With r²SCAN+rVV10, we obtain for a surface O atom (bonded to 3 Hf, and to Sn of the adsorbate; 1.6 Å below the adsorbate-free surface's top heavy atom) beside the adsorbed product of the step O-H* + Sn(NMe2)4 → O-Sn(NMe2)3* + HNMe2 on hydroxylated m-HfO2(-111) with 2.3 terminal OH, 2.3 bridging OH and 2.3 H2O per nm² (surface concentration Γ = 0.76 nm⁻²) (remark: the product may have lower forms) a shortest O-Hf bond distance of 2.09 Å, a longest O–Hf bond length of 2.42 Å and a length of the O-Sn bond to the adsorbed species of 2.29 Å.